First-principles data

r²SCAN+rVV10 gives the reaction HfCp(NMe2)3 → C11H22HfN3* + H* (by C-H scission; HfCp(NMe2)3 = (cyclopentadienyl)tris(dimethylamido)hafnium) at a full inhibitor layer of N,N-dimethylaniline (bound by PhNMe2 → C8H10N* + ½ H2; 1.9 per nm²), less one molecule per cell, on clean (0001) surface of ruthenium (slab cell with a surface area of 1.57 nm²) a Bader partial charge on the reacting Ru atom in the transition-state structure of 0.05 e, a Bader partial charge on the reacting C atom in the transition-state structure of -0.32 e and a Bader partial charge on the reacting H atom in the transition-state structure of -0.03 e. r²SCAN+rVV10 gives the reaction Ru(CO)3(dmbd·H)* + H2 → RuH(CO)3* + dmbd·H2 on amorphous Ta2O5 with 4.7 OH per nm², carrying the product of O-H* + Ru(dmbd)(CO)3 → O-Ru(CO)3(dmbd·H)* (slab cell with a surface area of 1.27 nm²) (remark: one patch of a glass that a learned potential made; the precursor's own reaction is doubtful; the slab has a lower form) a Bader partial charge on the reacting Ru atom in the transition-state structure of 1.06 e and a Bader partial charge on the reacting C atom in the transition-state structure of -0.23 e.